First-principles data

C18H14N2O5 (space group Cmc2_1) by r2SCAN+rVV10 => average Bader volume of C 9.2 Å3, average Bader volume of H 5.9 Å3, average Bader volume of O 15.7 Å3, average Bader volume of N 16.1 Å3